- chalcopyrite ZnGeP2 (space group I-42d): r²SCAN+rVV10 ΔE (α-NaFeO2 type − this phase) 385 meV atom⁻¹
- chalcopyrite copper indium sulfide (space group I-42d): r²SCAN+rVV10 ΔE (α-NaFeO2 type − this phase) 147 meV atom⁻¹
- Zn2OS (space group I-42d): r2SCAN ΔE (α-NaFeO2 type − this phase) 317 meV atom⁻¹
- Zn2AsI (space group I-42d): r2SCAN ΔE (α-NaFeO2 type − this phase) 249 meV atom⁻¹
- chalcopyrite silver indium diselenide: r²SCAN+rVV10 ΔE (α-NaFeO2 type − this phase) 23 meV atom⁻¹
- cadmium silicon phosphide (CdSiP2) (space group I-42d): r²SCAN+rVV10 ΔE (α-NaFeO2 type − this phase) 289 meV atom⁻¹